* vacuum-separated ZrO2 (101) slab containing 6 cation planes and constructed from the tetragonal structure (space group P42/nmc), indexed on a 3.6 × 3.6 × 5.2 Å cell, 1×2 cell, bare, doped with 2 Y for Zr and 1 O vacancy per 91 Å² cell, dopants in the outermost cation layer: PBEsol on r2SCAN+rVV10 geometries (remark: not checked against measurements) E_sol (from bixbyite Y2O3, releasing m-ZrO2) -0.773 eV per Y, change in the vacuum level difference across the slab relative to the undoped slab (surface closer to the dopants minus surface farther away) -0.38 eV
* unsupported (-111) nanosheet comprising 6 cationic layers of m-Hf0.5Zr0.5O2 (P21/c), Hf and Zr in alternate planes, bare, doped with 2 Y for Hf and 1 O vacancy per 44 Å² cell, dopants in the outermost cation layer: r2SCAN on r2SCAN+rVV10 geometries (remark: not checked against measurements) E_sol (from bixbyite Y2O3, releasing m-HfO2) -0.328 eV per Y, change in the vacuum level difference across the slab relative to the undoped slab (surface closer to the dopants minus surface farther away) -1.11 eV